Calculated properties

With r2SCAN+rVV10, we obtain for a polar o-phase (Pca21) ZrO$_{2}$ (001) film with 6 layers of metal ions and vacuum on both sides (polar axis along c, 3 H$_{2}$O adsorbed on each surface and 1 H⁺ transferred from the positive to the negative surface per 27 Å² cell) (remark: the same calculation in HSE06 missed its lab check; some molecules are loosely bound and turn easily; sensitive to the arrangement of H; the k-mesh can miss a band edge) an ionisation energy (from the bulk band edge, polarization's positive face) of 6.34 eV and an ionisation energy (from the bulk band edge, polarization's negative face) of 5.44 eV. Calculations on an extra O atom in amorphous Ta4N5 (in one cell, at the most stable site, with nearby atoms Ta 1.97, Ta 2.15, Ta 2.20 Å away, without zero-point energy) with PBEsol on rescaled r2SCAN geometries (remark: not checked against measurements; a most stable site has a host atom moved to another place, and a lower one may have been missed; a learned potential made the glass) yield a solution energy at the most stable site (per atom, from triplet O2 gas) of -4.38 eV. Calculations on sphalerite-structure AlN:In (41.7 at.% of cations) (unstressed, disorder represented by a single Al$_{28}$In$_{20}$N$_{48}$ quasirandom cell) with r2SCAN+rVV10 yield an effective coordination number of Al of 4.0, a mean bond length of Al of 1.909 Å, an effective coordination number of In of 4.0, a mean bond length of In of 2.137 Å, an effective coordination number of N of 3.6 and a mean bond length of N of 1.968 Å. With LAK on r2SCAN geometries, we obtain for an O atom (bonded to 2 In, 1 Ga and 1 Zn; 3.83 Å from the defect) at an O vacancy holding one H (charge -1; as H on metal; the missing O was bonded to 2 In and 1 Ga; nearest metals Ga at 1.8 Å, In at 2.2 Å, In at 2.5 Å, Ga at 3.2 Å and In at 3.5 Å) in amorphous InGaZnO4 of low density (5.24 g/cm³) (remark: such values missed their lab check; a learned potential made the glass; metals trap two of the electrons, and in HSE06 such forms are almost never as stable as charge +1; includes a lasting rearrangement of the glass) a quadrupole coupling C_Q of ¹⁷O of -2.58 MHz. Calculations on the reaction Ru(chd)(CO)3 → Ru(chd)(CO)2* + CO (neutral ligand's displacement; chd = 1,3-cyclohexadiene) on silanol-terminated SiO$_{2}$(101) in the α-cristobalite structure, α$_{OH}$ = 4.9 OH/nm² (single silanols only) (surface cell area 1.63 nm²) with HSE06-D3(BJ)//r2SCAN+rVV10 (remark: not checked against measurements) yield an activation barrier (from the adsorbed state) of 1.58 eV, a transition-state energy (relative to the separated reactants) of 0.87 eV, a reverse barrier (from the adsorbed products) of 0.23 eV and an overall barrier (largest rise from any state to a later one, desorption included) of 1.58 eV. With B2GP-PLYP-D3(BJ)//ωB97X-D3(BJ), we obtain for the gas-phase dissociation BH2(SMe) → BH(SMe) + H (remark: not checked against measurements) a bond dissociation energy at 0 K of 4.33 eV. With RPBE + Boltzmann transport, we obtain for Al6Re (Cmcm) (remark: the same calculation in r2SCAN missed its lab check) a phonon-limited resistivity at 373 K (along a) of 122 μΩ cm, a phonon-limited resistivity at 373 K (along b) of 55.5 μΩ cm, a phonon-limited resistivity at 373 K (along c) of 58.9 μΩ cm and a phonon-limited resistivity at 373 K (averaged over directions) of 69.4 μΩ cm. With HSE06, we obtain for the Si$_{\mathrm{Zn}}$-v$_{\mathrm{Zn}}$ complex in ZnO (charge +1, spin 1/2, about C1 symmetry, nucleus: O with 4 Zn at 1.97 to 1.98 Å, 3.01 Å from the atom with the most spin) a principal ¹⁷O hyperfine value (smallest in size) of 1.28 MHz, a principal ¹⁷O hyperfine value (middle in size) of 1.36 MHz, a principal ¹⁷O hyperfine value (largest in size) of -14.1 MHz and a core-polarization part of the isotropic ¹⁷O hyperfine coupling of 4.24 MHz. With binary-encounter-Bethe (BEB) theory on Hartree-Fock orbitals with an ωB97M-V threshold, we obtain for gaseous Y(SiH3)3 (name: tris(silyl)yttrium) (remark: not checked against measurements; Hartree-Fock's electronic state may differ from DFT's) a total electron-impact ionization cross section at 70 eV of 19.1 Å², a total electron-impact ionization cross section at 100 eV of 17.5 Å², a total electron-impact ionization cross section at 200 eV of 12.8 Å², a total electron-impact ionization cross section at 500 eV of 7.03 Å² and a total electron-impact ionization cross section at 1000 eV of 4.15 Å². Calculations on gaseous GeH(NCMe) (name: (acetonitrile)hydridogermanium) with ωB97M-V//ωB97X-D3(BJ) (remark: not checked against measurements) yield an adiabatic electron affinity (the anion is in loosely held pieces) of 0.91 eV. Calculations on a single Ir adatom at an W-substituted B-type step of Ir(111), with every second edge atom replaced by W with RPBE (remark: the added element's arrangement is assumed) yield an energy at the step's foot relative to the terrace of -1.081 eV. With r2SCAN+rVV10, we obtain for ZB GaN containing 8.33% magnesium and 4.17% niobium (cation basis) (unstressed, disorder represented by a single Ga$_{42}$Mg$_{4}$Nb$_{2}$N$_{48}$ quasirandom cell) an effective coordination number of N of 3.9 and a mean bond length of N of 1.953 Å. With ωB97M-V//ωB97X-D3(BJ), we obtain for the V⁻ + S dissociation channel of gas-phase VS⁻ (remark: not checked against measurements; a ground state's spin is unsure; spin-contaminated) a dissociation energy at 0 K of 5.01 eV. Calculations on a Mo$_{\mathrm{Al}}$ center in α-Al$_{2}$O$_{3}$ (charge q = 0, 2S = 3, n$_{def}$ = 1×10²⁰ cm⁻³, direction-averaged) with PBEsol (partly with r2SCAN force constants) + T-matrix and Boltzmann transport (remark: the same calculation in r2SCAN missed its lab check; leaves out scattering by the defect's spin or reorientation) yield a lattice thermal conductivity at 200 K of 46.8 W/(m K), a lattice thermal conductivity at 400 K of 20.9 W/(m K) and a lattice thermal conductivity at 600 K of 14.1 W/(m K). With r2SCAN ΔSCF on r2SCAN+rVV10 geometries, we obtain for a surface Ti atom (bonded to 3 O, and to 2 O of the adsorbate; 0.9 Å above the adsorbate-free surface's top heavy atom) beside reacted H2O2 (split into 2 × OH (on Ti)) on TiN(111), with a full layer of O in the places of the next N, and H on one O in three (coverage 1.08 per nm²) (remark: its lab check passed, but had no case like this; an idealized termination; other products may be lower) a core-level Ti 2p3/2 binding-energy shift (relative to the substrate's own line) of 1.51 eV, an initial-state part of the Ti 2p3/2 shift (relative to the substrate's own line) of 1.49 eV and a final-state (screening) part of the Ti 2p3/2 shift (relative to the substrate's own line) of 0.02 eV. Calculations on the reaction Al-O + H2O → Al-OH + H-O of one molecule with one Al-O bond in amorphous Al$_{3}$O$_{3}$N network (one representative scissile bond of 1.72 Å making angles of 109° and 144° at O, first shells: 3 O and 1 N around the attacked Al, 3 Al around the leaving O) with rev-vdW-DF2 on r2SCAN+rVV10 geometries (remark: barely checked against measurements; a learned potential made the glass; other bonds change too; probably about 0.2 eV too low, to judge by coupled cluster on molecules; the search is unsure in glasses with a metal; the attacked bond doesn't fully break; includes a lasting rearrangement of the glass) yield a transition-state energy (relative to the free gas and the empty glass) of 1.55 eV. Calculations on a parallel bilayer of CdI2-type ZnCl2 on H-MoTe2 in AbA BcA stacking (atomic planes listed from the bottom, A/B/C for anions, layers strained to share one in-plane unit cell) with optB86b-vdW (remark: not checked against measurements; sensitive to the choice of valence shells) yield an interlayer spacing between the facing atomic planes of 3.356 Å. With ωB97M-V/SMD//B3LYP-D4, we obtain for the aqueous cleavage of the Si-O bond of Si(OSiH3)2(OH)-OH (a cluster model of SiO2) by F⁻ (3 further explicit waters, etchant at 1 mol/L, associative path) (remark: this method missed its lab check) an electronic energy of the reactant complex relative to the separated reactants of -61.4 kJ/mol, an electronic energy of the first transition state relative to the separated reactants (Si-F forms) of -44.6 kJ/mol, an electronic energy of the intermediate relative to the separated reactants (adduct) of -61.8 kJ/mol, an electronic energy of the second transition state relative to the separated reactants (Si-O breaks and 2 H transfers) of 6.2 kJ/mol and an electronic energy of the product complex relative to the separated reactants of -44.8 kJ/mol. Calculations on the reaction Ru(cymene)(chd) → Ru(cymene)* + chd* (Ru(cymene)(chd) = (1,3-cyclohexadiene)(p-cymene)ruthenium) on bare (0001) face of ruthenium (1.01 nm² supercell, gas pressure 10 Pa) with transition-state theory on r2SCAN+rVV10 (remark: this method missed its lab check on sticking probabilities; a higher saddle may lie on the way; crowded by its periodic images; the adsorbed molecule has a nearly broken bond) yield a Arrhenius activation energy of the reaction from the adsorbed state (250 °C) of 0.47 eV, a log10 of the prefactor of the reaction from the adsorbed state in s⁻¹ (250 °C) of 12.7 and a log10 of the rate constant of the reaction from the adsorbed state in s⁻¹ (250 °C) of 8.1. With transition-state theory on optB88-vdW//r2SCAN+rVV10, we obtain for tricarbonyl(cycloheptatriene)molybdenum adsorbed on bare Pt(111) (1.07 nm² cell, gas at 10 Pa) (remark: not checked against measurements; a lower, reacted state exists; crowded by its periodic images; its electronic state is in doubt; the adsorbed molecule has a nearly broken bond) a log10 of the equilibrium fractional coverage by the intact molecule, ignoring reactions (250 °C) of 0.0. With PBEsol ΔSCF on HSE06 geometries, we obtain for an O atom (bonded to 1 Si at 1.59 Å and 1 Hf at 2.04 Å with an angle of 127°; 0.5 Å into the amorphous Hf0.5Zr0.5O2 from the interface) in a stack of a-Hf$_{0.5}$Zr$_{0.5}$O$_{2}$-coated a-SiO$_{2}$ (remark: atoms' shifts narrowly missed their lab check; one small model of the interface) a core-level O 1s binding-energy shift (relative to the mean line inside the amorphous Hf0.5Zr0.5O2) of 0.30 eV, an initial-state part of the O 1s shift (relative to the mean line inside the amorphous Hf0.5Zr0.5O2) of -0.48 eV and a final-state (screening) part of the O 1s shift (relative to the mean line inside the amorphous Hf0.5Zr0.5O2) of 0.78 eV. Calculations on the reaction AlCl2(SH)(g) → AlCl2(g) + SH(g) with B2GP-PLYP-D3(BJ)//ωB97X-D3(BJ) (remark: not checked against measurements) yield a bond dissociation energy at 0 K of 3.93 eV. With ωB97X-D3(BJ), we obtain for the addition reaction WO2Cl2 + H2O → WO(OH)2Cl2 in the gas phase a Hirshfeld charge on the W in the product of 0.79 e. With collision theory for hard spheres 5 Å across, we obtain for the gas-phase oxidative addition Ru(CH3)Cp(CO) + HI → RuH(CH3)CpI(CO) (remark: not checked against measurements; no saddle was found, and the real rate may be far lower; may be far slower at low pressure) a log10 of an upper bound on the rate constant in cm³ molecule⁻¹ s⁻¹ (100 °C, high-pressure limit) of -9.6, a log10 of an upper bound on the rate constant in cm³ molecule⁻¹ s⁻¹ (200 °C, high-pressure limit) of -9.6, a log10 of an upper bound on the rate constant in cm³ molecule⁻¹ s⁻¹ (300 °C, high-pressure limit) of -9.5 and a log10 of an upper bound on the rate constant in cm³ molecule⁻¹ s⁻¹ (400 °C, high-pressure limit) of -9.5. Calculations on La$_{7}$Rh$_{3}$ (P6$_{3}$mc) (at the r2SCAN equilibrium geometry) with r2SCAN + spin-orbit coupling yield a ballistic conductance per area (across the (0001) plane) of 0.289 ×10¹⁵ S/m², a ballistic conductance per area (across the (10-10) plane) of 0.222 ×10¹⁵ S/m², a ballistic conductance per area (across the (11-20) plane) of 0.223 ×10¹⁵ S/m² and a ballistic conductance per area (across the (10-11) plane) of 0.274 ×10¹⁵ S/m². With B2GP-PLYP-D3(BJ)//ωB97X-D3(BJ), we obtain for the gas-phase dissociative electron attachment e⁻ + GeMeBr2 → GeMeBr⁻ + Br (remark: not checked against measurements) a thermochemical threshold energy at 0 K of 0.99 eV. With r2SCAN+rVV10//rev-vdW-DF2, we obtain for AlH$_{2}$(N(CH$_{3}$)$_{2}$)(ads) → AlH$_{2}$(ads) + N(CH$_{3}$)$_{2}$(ads) on Al$_{3}$Sc(111) (Al/Sc-terminated) (remark: this method puts whole depositions too far uphill) a reaction energy (each species adsorbed separately) of 0.29 eV. With PBE0-D3(BJ)/SMD//B3LYP-D4, we obtain for neutral aqueous hydrolysis of Si(OH)$_{3}$–OSi(OH)$_{3}$ (a cluster mimicking SiO$_{2}$) at the Si–O bond (no further explicit waters, etchant at 1 mol/L, associative path) (remark: this method missed its lab check; the change with temperature is unreliable) a log10 of the Eyring rate per bond in s⁻¹ (80 °C, in pure water) of -7.8 and a log10 of the Eyring rate per bond in s⁻¹ (160 °C, in pure water) of -5.0. With transition-state theory on RPBE with r2SCAN+rVV10's prefactor, we obtain for an isolated Rh adatom at the B-type step (triangular microfacet) on Cu(111) (remark: the same calculation in r2SCAN+rVV10 missed its lab check on barriers; the adatom is metastable, as it's lower once it enters or rearranges the surface) a rate per path of hopping along the step's foot (25 °C) of 880000 s⁻¹, a rate per path of hopping along the step's foot (100 °C) of 1.7e+07 s⁻¹, a rate per path of hopping along the step's foot (250 °C) of 5e+08 s⁻¹ and a rate per path of hopping along the step's foot (400 °C) of 3.3e+09 s⁻¹. Calculations on the reaction [C2H5O]* + Mo(cht)(CO)3 → [C2H5O]Mo(cht)(CO)2* + CO (Mo(cht)(CO)3 = tricarbonyl(cycloheptatriene)molybdenum) at a full inhibitor layer of ethanol (bound by EtOH → C2H5O* + ½ H2; 5.9 per nm²), less one molecule per cell, on bare Mo(110) (1.54 nm² cell) with rev-vdW-DF2//r2SCAN+rVV10 (remark: not checked against measurements; from a constrained structure, not a true saddle; the reference layer relaxed to a lower form; the top may be a constrained point on the way into the layer) yield a transition-state energy (relative to the separated reactants) of 1.11 eV. With r2SCAN+rVV10, we obtain for a freestanding MgO thin film with (100) surfaces and 8 cation layers derived from the Fm-3m rocksalt structure (zero adsorbate coverage) (remark: not checked against measurements) a surface energy (mean of both faces) of 1.28 J/m2, an energy relative to the bulk rock salt (Fm-3m) phase of 175.6 meV per cation and a magnitude of the difference between its faces' vacuum levels of 0.00 eV. Calculations on a Zn atom (neighbours O at 1.88, 1.99, 2.04 and 2.13 Å; nearest metal Zn at 2.75 Å; 5.11 Å from the defect) at an O vacancy (charge +1; the missing O was bonded to 2 Ga and 1 Zn; nearest metals Zn at 1.9 Å, Ga at 2.1 Å, Ga at 2.3 Å, Ga at 3.2 Å and Zn at 3.2 Å) in a-Ga-Zn-O (cation ratio Ga:Zn = 1:1) with HSE06 on r2SCAN geometries (remark: a learned potential made the glass; it may ionize in a larger cell; this form is never the stable one in HSE06) yield a net s spin on the atom (in its PAW sphere) of 0.005 electrons, a net p spin on the atom (in its PAW sphere) of 0.003 electrons and a net d spin on the atom (in its PAW sphere) of 0.001 electrons.